DFT results

cubic boron nitride, F-on-N substitution, charge state q = 0 / DFT (r2SCAN) / distance from F to B (the nearest B): 1.54 Å / distance from F to B (the 2nd to 4th nearest B): 1.94 Å